Simulation summary

Ti-Pt-Cu compound Ti4PtCu in P4/mmm, tetragonal by PBEsol → density of states within about 0.2 eV of the Fermi level 0.719 states/eV per atom, shear modulus (Hill average) 60.63 GPa, Young's modulus (Hill average) 160.6 GPa, elastic constant C11 226.2 GPa, elastic constant C12 110.2 GPa, elastic constant C13 133.9 GPa
calcium cobalt silicide CaCo2Si2 in I4/mmm, tetragonal, under uniaxial strain of +2% in the [110] direction by LDA → density of states within about 0.2 eV of the Fermi level 0.510 states/eV per atom